Calculated properties

When ZnF2 (P42/mnm) is measured, the band gap is 7.0 eV.
Q: What does hybrid DFT (HSE06) give for PdF2-type zinc fluoride?
A: The calculated least direct gap is 6.09 eV and the calculated band gap with spin-orbit coupling is 6.08 eV.